According to B3LYP-D4/C-PCM, the transition state in the aqueous cleavage of the W-O bond of WO2(OH)-OWO2OH (a cluster model of WO3) by water (helped by NH3) (3 further explicit waters, etchant at 1 mol/L, hydrolysis; at this point: W-O breaks) (remark: the vibrations don't confirm a saddle) has a modulus of the imaginary frequency ω_i of 25 1/cm.

At the ωB97X-D3(BJ) level, the transition state of the gas-phase protolysis CrO2Cl2 + CH3CH(CH3)OH → CrO2(CH3CH(CH3)O)Cl + HCl (singlet path) shows a modulus of the imaginary frequency ω‡ of 779 1/cm and an overall charge on the first reactant's atoms by Hirshfeld (stockholder) partitioning of -0.14 e.

According to ωB97X-D3(BJ), the NbH3F2 + SiH4 → NbH4F + SiH3F TS (ligand exchange, gas phase) (singlet path) has a modulus of the imaginary frequency ω‡ of 278 1/cm, a d(Nb–Si) of the additional bond between the reactants of 2.66 angstrom, a Mayer bond order of the additional Nb–Si bond between the two reactants of 0.38, a d(Nb–H) of the additional bond between the reactants of 2.22 angstrom, a Mayer bond order of the additional Nb–H bond between the two reactants of 0.17 and an overall charge on the first reactant's atoms by Hirshfeld (stockholder) partitioning of -0.07 e.

At the ωB97X-D3(BJ) level, the first-order saddle point on the gas-phase protolysis pathway from Ti(OH)3F + H2O to Ti(OH)4 + HF (singlet path) shows a modulus of the imaginary frequency ω‡ of 443 1/cm and an overall charge on the first reactant's atoms by Hirshfeld (stockholder) partitioning of -0.05 e.